First-principles data

Within r2SCAN, NiCu2Zn (No. 225) is found to have a near-Fermi-level density of states (DOS, window half-width ≈ 0.2 eV) of 0.416 states/eV per atom, a mean magnitude of the group velocity on the Fermi surface of 7.656 10⁵ m/s, an unscreened plasma energy averaged over polarisation directions of 7.632 eV and a ρ × λ (directional average) of 6.689 10⁻¹⁶ Ω m².

ordered In0.75Ga0.25Se0.75S0.25 (No. 160) (+4.5% shear strain between [1-100] and [0001]) was studied in PBE0, where its calculated minimum direct band gap equals 1.862 eV.

SrO2 (C2/c) was studied in LDA, where its calculated energy band gap equals 2.79 eV.

TlInZnSiTe4 (No. 23) (+1.5% uniaxial strain along [100], other dimensions held) was studied in PBEsol, where its strain energy Es equals 1.318 meV/atom and its uniaxial tensile stress (negative in compression) equals 0.962 GPa.

Within HSE06, ordered Sn0.5Ge0.5C3 (No. 156) (remark: without LO-TO splitting) is found to have a top zone-centre optical mode of 1187 cm-1.

hcp cadmium (No. 194) (-1.5% uniaxial strain along [11-20]) was studied in optPBE-vdW, where its near-Fermi-level density of states (DOS, window half-width ≈ 0.2 eV) equals 0.330 states/eV per atom, its unscreened plasma energy averaged over polarisation directions equals 8.624 eV and its ρ × λ (directional average) equals 9.915 10⁻¹⁶ Ω m².

Within r2SCAN, LiSr2LaSe4 (P2/m) is found to have an atomic volume of 28.8 Å³/atom.

Within PET-OMat-S+D3(BJ) (machine-learned potential), BiSb3Se6 (No. 6) is found to have an E_form of -0.31 eV/atom.